First-principles data

Within r2SCAN+rVV10, Hf$_{0.5}$Zr$_{0.5}$O$_{2}$ in the tetragonal P42/nmc structure with Sc replacing 12.5% of the cations, charge-balanced by vacancies on 3.12% of the O sites (stress-free, one quasi-random Hf14Zr14Sc4O62 cell) is found to have a volume per cation of 32.87 Å^3.

Mg-Hf co-doped h-BN-like AlN (12.5% Mg, 12.5% Hf of cation sites), constrained to be planar (stress-free, one quasi-random Al36Mg6Hf6N48 cell) was studied in r2SCAN+rVV10, where its volume per cation equals 21.02 Å^3 and its c/a ratio equals 1.259.

antipolar orthorhombic Hf$_{0.5}$Zr$_{0.5}$O$_{2}$ (Pbca) with 12.5 cat.% La, 6.25 cat.% Ge and charge-compensating oxygen vacancies (3.12% of O sites) (stress-free, one quasi-random Hf13Zr13La4Ge2O62 cell) was studied in r2SCAN+rVV10, where its volume per cation equals 34.45 Å^3.

Within r2SCAN+rVV10, calcium-doped Hf$_{0.5}$Zr$_{0.5}$O$_{2}$ in the polar Pca2_1 phase, Ca on 3.12% of cation sites with compensating V_O on 1.56% of O sites ((111) film at -2% biaxial strain, one quasi-random Zr16Hf15CaO63 cell) is found to have a volume per cation of 32.94 Å^3, an avg. polar displacement of anions vs. ideal fluorite lattice sites of 0.283 Å and a half the trace of the in-plane stress tensor (tensile positive) of -8.0 GPa.

Within r2SCAN+rVV10, wurtzite ZnO doped with 4.17% Sr on the cation sites (stress-free, one quasi-random Zn46Sr2O48 cell, uniform polarization reversal through the layered hexagonal structure) is found to have a V‡ per cation site of 23.02 Å^3, an axial ratio c/a of the saddle-point configuration of 1.307 and a calculated energy gap (at the transition state) of 1.48 eV.

Within r2SCAN+rVV10, ZnO in the wurtzite structure ((0001) film at +2% biaxial strain) is found to have a volume per cation of 23.82 Å^3, a c/a ratio of 1.545, a mean dimensionless internal parameter, u of 0.3909 and a half the trace of the in-plane stress tensor (tensile positive) of 4.2 GPa.

Within r2SCAN+rVV10, chromium-doped Hf$_{0.5}$Zr$_{0.5}$O$_{2}$ in the polar Pca2_1 phase, Cr on 6.25% of cation sites with compensating V_O on 1.56% of O sites (stress-free, one quasi-random Hf15Zr15Cr2O63 cell, uniform polarization reversal with the polar and spacer layers swapping roles) (remark: the band's highest image may be no saddle; another path to the same state is lower) is found to have a V‡ per cation site of 35.92 Å^3 and a calculated energy gap (at the transition state) of 1.83 eV.

Within r2SCAN+rVV10, Ce-substituted Pca2₁ ZrO$_{2}$, 18.8% of cation sites (stress-free, one quasi-random Zr26Ce6O64 cell) is found to have a volume per cation of 35.35 Å^3 and an avg. polar displacement of anions vs. ideal fluorite lattice sites of 0.239 Å.

Within r2SCAN+rVV10, aluminum-doped ZrO$_{2}$ in the polar Pca2_1 phase, Al on 6.25% of cation sites with compensating V_O on 1.56% of O sites ((001) film at +1% biaxial strain, one quasi-random Zr30Al2O63 cell, uniform polarization reversal with the polar and spacer layers swapping roles) is found to have a V‡ per cation site of 34.20 Å^3 and a calculated energy gap (at the transition state) of 4.00 eV.

cubic zinc-blende AlN with 33.3% of the cations substituted by In (stress-free, one quasi-random Al32In16N48 cell) was studied in r2SCAN+rVV10, where its volume per cation equals 23.77 Å^3.

Within r2SCAN+rVV10, wurtzite Al$_{0.75}$Sc$_{0.25}$N doped with 8.33% Y on the cation sites ((0001) film at -1% biaxial strain, one quasi-random Al32Sc12Y4N48 cell) is found to have a volume per cation of 23.29 Å^3, a c/a ratio of 1.565, a mean dimensionless internal parameter, u of 0.3902 and a half the trace of the in-plane stress tensor (tensile positive) of -3.1 GPa.

Within r2SCAN+rVV10, Ca/Hf co-substituted wurtzite AlN with cation-site fractions of 12.5% Ca and 12.5% Hf (stress-free, one quasi-random Al36Ca6Hf6N48 cell) is found to have a volume per cation of 23.31 Å^3, a c/a ratio of 1.558 and a mean dimensionless internal parameter, u of 0.3896.